Computed values

* glassy antimony-sulfur (60 at.% Sb and 40 at.% S): r²SCAN with HSE06's shift (remark: a learned potential made the glass; this method failed a lab check: Tauc gap, between like materials) computed optical band gap (Tauc) 0.645 eV
* amorphous Fe68B22Co10: r²SCAN (remark: a learned potential made the glass) gravimetric density 7.426 g/cm3, average number of nearest neighbors per atom 12.1, mean bond length 2.452 Å, energy of formation ΔE_f 0.00221 eV per atom